optB88-vdW//rev-vdW-DF2 predicts that CH3CCH adsorbed on the N termination of epsilon-TaN(10-11) (remark: the same calculation in rev-vdW-DF2 missed its lab check on binding energies) has a harmonic ΔG_ads at 200 °C, 10 Pa of -2.16 eV, a harmonic ΔG_ads at 300 °C, 10 Pa of -1.89 eV and a harmonic ΔG_ads at 400 °C, 10 Pa of -1.61 eV.
PBEsol on r2SCAN+rVV10 geometries gives a freestanding Hf0.5Zr0.5O2 membrane with (001) faces and 6 cation layers, derived from the tetragonal P42/nmc polymorph (hkl relative to a 3.6 Å × 3.6 Å × 5.2 Å cell, alternating Hf and Zr cation planes, each surface covered with 2 H2O per 26 Å² cell) (remark: the same calculation in r2SCAN+rVV10 missed its lab check; it may have no barrier to the lower form; only metastable) a specific surface energy (mean of both faces, relative to the crystal and free H2O at 0 K) of -0.20 J m⁻² and an adsorption energy per H2O relative to the bare film (negative if favorable) of -1.278 eV.
HSE06 predicts that extra H atom at an interstitial site near the amorphous Al2O3/amorphous InGa3Zn2O8 interface (d = 1.9 Å from interface 1 into a-Al2O3, bonding: 1 O (q = +1), 1 Ga (q = -1), E_F = VBM of a-InGa3Zn2O8, reference: molecular H2) (remark: one site in one model; the H stays a proton, with its electrons on the stack's own atoms; not checked against measurements) has a formation energy of the 0 charge state of 0.94 eV.
ωB97M-V//ωB97X-D3(BJ) gives dissociative electron capture by gaseous C2F6 to give C2F5⁻ and atomic fluorine (parent molecule: hexafluoroethane) (remark: not checked against measurements) a thermochemical reaction threshold ΔE(0 K) of 3.44 eV.